We ran optB86b-vdW on WMoSc<sub>2</sub>Mg<sub>2</sub>O<sub>8</sub> (C2/m) (+1.5% strain applied along the [010] axis) (remark: not the ground state) and found that its magnetic moment per atom is 0.00 μ_B/atom.
When FeCo3 (R-3m) is calculated with HISS, the magnetic moment per atom is 2.25 μ_B/atom.